Computed values

compound & case & method & lowest Wiberg bond order from W to the ligand's phosphoryl O & highest Wiberg bond order from W to the ligand's phosphoryl O & lowest Wiberg bond order from W to oxo & highest Wiberg bond order from W to oxo & Wiberg bond order from W to hydroxide & Wiberg bond order from W to water \\
\hline
[WO$_{2}$(H$_{2}$PO$_{4}$)$_{2}$(OH)(H$_{2}$O)]⁻ anion in water & distorted octahedral, singlet, ligand bound by 2 phosphoryl O, protonated at phosphoryl O ×4; ligand, in any protonation state: phosphate & ωB97M-V/SMD//B3LYP-D4 with no outer waters & 0.36 & 0.51 & 1.67 & 1.68 & 0.79 & 0.17 \\